Calculated properties

We ran r2SCAN ΔSCF on r2SCAN+rVV10 geometries on a surface Ru atom (bonded to H and 9 Ru, and to S of the adsorbate; 0.1 Å above the adsorbate-free surface's top heavy atom) beside reacted PhSH (split into C6H5S (on Ru) and H (on Ru)) on bare Ru(0001) (coverage 0.99 per nm²) (remark: its lab check passed, but had no case like this; other products may be lower) and found that its Ru 3d5/2 core-level binding energy (CLBE, Fermi-level reference, aligned to one measured peak) is 279.77 eV, its ruthenium 3d5/2 core-electron binding energy shift (ΔCEBE) from the same level in the substrate is -0.22 eV, its ΔBE_initial(Ru 3d5/2) vs. substrate peak is -0.19 eV and its relaxation contribution to the Ru 3d5/2 chemical shift with respect to the substrate peak is -0.03 eV. When gaseous CH3C(O)OSiH2NHSiH2NH2 is calculated with ωB97X-D3(BJ), the net dipole moment is 2.27 D.